Within HSE, GeSi3C4 (P-4m2) (+3% uniaxial strain along [001], other dimensions held) is found to have a theoretical electronic band gap of 2.12 eV. titanium aluminide (No. 62) was studied in GGA-PBEsol, where its speed of sound (shear waves, polycrystal) equals 4.240 km/s and its Debye temperature (elastic) equals 558.8 K. Within HSE, MgZn5Te6 (P3m1) is found to have a theoretical electronic band gap of 2.26 eV. Within GGA-PBEsol, HgK$_{2}$SiSe$_{4}$ (No. 121) (under uniaxial strain of -2.4% in the [001] direction) is found to have a softest optical mode frequency at q = 0 (negative if unstable) of 34.66 cm-1, an average high-frequency dielectric constant of 6.040, a n$_{avg}$ (long-wavelength limit, mean over directions) of 2.458 and a signed birefringence (n$_{ε}$ − n$_{ω}$) of 0.463. Within r²SCAN, LaAg$_{5}$Ba$_{2}$Se$_{5}$S (No. 8) (+1% (010) biaxial strain, out-of-plane dimension fixed) is found to have a static ε$_{r}$ of 15.0. Within LDA (VWN), Sn$_{2}$Pd$_{5}$La (No. 139) is found to have a DOS near E$_{F}$ (about ±0.4 eV) of 0.362 states/eV per atom. V$_{3}$S$_{4}$Se$_{2}$ (No. 156) was studied in PBEsol+SOC, where its net spin moment equals 0.23 μ_B/atom. Within r²SCAN, InZrLiCa (No. 216) is found to have a D$_{calc}$ of 4.380 g/cm³, an avg. NN distance r$_{NN}$ of 3.147 Å, a unit cell dimension a of 7.267 Å and an average distance from the Zr site to its 8 nearest neighbors of 3.147 Å. AlGa$_{2}$InP$_{4}$ (No. 12) was studied in GGA-PBEsol (remark: without LO-TO splitting), where its highest optical phonon frequency at Γ equals 313 cm-1. Within HSE, InPt$_{5}$P (No. 123) is found to have a softest optical mode frequency at q = 0 (negative if unstable) of 57.47 cm-1. Zr$_{3}$ScC (No. 221) was studied in DFT-LDA (remark: without LO-TO splitting), where its highest optical phonon frequency at Γ equals 531 cm-1. Tl$_{3}$AgAs$_{2}$Se$_{2}$ (No. 115) was studied in GGA-PBEsol, where its softest optical mode frequency at q = 0 (negative if unstable) equals 23.37 cm-1.